Calculated properties

crystal, case, theory, remark, XPS chemical shift of N 1s vs. N bonded to 3 H in NH3(g) [eV]
"hydroxylated α-cristobalite SiO2(101) (single silanols, 4.9 OH/nm²)", "N atom (in H2MgN; bonded to 2 H and Mg) of the adsorbed product of the step O-Mg(C5H5)* + NH3 → O-Mg(NH2)* + CpH (earlier: MgCp2 binds at O-H and loses Cp as CpH), adsorbed at an areal density of 0.61/nm²", HSE06 ΔSCF on r2SCAN+rVV10 geometries, not checked against measurements; the product may have lower forms, -3.15